Crystal  Space group  System  Theory  Remark  ∫(ρ↑ − ρ↓) dV over the atom's Voronoi cell [electrons]
diamond cubic silicon  #227  substitutional Zn dopant neighboring a substitutional Zn dopant, charge -1, spin 1/2, about C2h symmetry, nucleus: Si with 1 Zn at 2.33 Å and 3 Si at 2.33 to 2.36 Å, 4.02 Å from the atom with the most spin, mean of 2 alike  DD-PBE0 on HSE06 geometries  probably depends on the cell's size  0.002